Simulation summary

| compound | space group | case | functional | calculated minimum direct band gap [eV] |
|---|---|---|---|---|
| BaCd3Se4 | P63/mmc | with the lattice vectors of BaCa3Se4 | PBE0 | 1.844 |
| YInSc2B2N6 | Cm | - | HSE06 | 1.650 |
| ordered Cd0.75Zn0.25Se | R3m | - | DD-RSH-CAM | 2.095 |
| Zn3Se2Te | Imm2 | ε_biax = -1.5% in the (001) plane | LC-ωPBE | 6.699 |